Computed values

r²SCAN gives diffusion of Pd through the fcc Ir lattice (remark: this method missed its lab check) an energy of substitutional Pd relative to the lowest-energy Pd configuration there of 0.00 eV and an energy of the Pd_Ir–v_Ir pair above the most favourable Pd configuration there of 1.56 eV.

RPBE gives Pd diffusion along the Σ5 (210)[001] symmetric tilt grain boundary in fcc Rh (remark: the same calculation in r2SCAN missed its lab check) an energy of substitutional Pd relative to the lowest-energy Pd configuration there of 0.00 eV, an energy of the Pd_Rh–v_Rh pair above the most favourable Pd configuration there of 1.07 eV and an interstitial or interstitialcy Pd defect energy, with the most stable Pd state there as zero of 1.03 eV.